{"formula": "tetragonal HfO2", "case": "(001) in-plane biaxial strain of -1.5%", "xc": "GW (G₀W₀@PBEsol)", "computed band-gap energy [eV]": 6.2, "lab value": "unstrained HfO2 (phase not stated): band gap 5.65 eV (300 K)"}
{"formula": "WZrS4", "sg": "P-6m2", "xc": "PBE+D3(BJ)", "Hill-averaged shear modulus G_H [GPa]": 25.54, "E_VRH [GPa]": 66.13, "c11 [GPa]": 167.6, "c12 [GPa]": 71.99, "c13 [GPa]": 9.14, "c33 [GPa]": 59.05}